Calculated properties

According to revTPSS, NbPd in P4/nmm (remark: doubtful: it includes the strain energy of another functional's geometry) has a ΔH_f of -0.28 eV/atom.
At the DFT-HSE06 level, CrMoB in P4/nbm (2 + 2 superlattice) shows a ΔH_f of 0.04 eV/atom.
At the DFT-HSE06 level, tetragonal CaSrGe2O6 in P4/mmm, tetragonal ((1+1) SL) shows a ΔH_f of -2.26 eV/atom.
According to DFT-r2SCAN, hexagonal ScLuSe2 in P-6m2, hexagonal ((2+2) SL) has a ΔH_f of -1.82 eV/atom.
At the WC level, cubic InAuHf in F-43m, cubic shows a ΔH_f of -0.46 eV/atom.
According to rev-vdW-DF2, tetragonal BiTaTi in P4/nmm, tetragonal (remark: doubtful: it includes the strain energy of another functional's geometry) has a ΔH_f of 0.09 eV/atom.
According to RPA@r2SCAN, tetragonal AlWTa2 in P4/mmm, tetragonal has a ΔH_f of -0.12 eV/atom.
At the DFT-r2SCAN level, orthorhombic Co2Ta in Cmmm, orthorhombic shows a ΔH_f of -0.08 eV/atom.